Compound; Symmetry; Method; Result
rhombohedral CsTlPb2F6; R3; r²SCAN+rVV10; compression modulus 33 GPa
tetragonal BaIr2SnGe; P4/nmm; DFT (r2SCAN); enthalpy of formation -0.56 eV per atom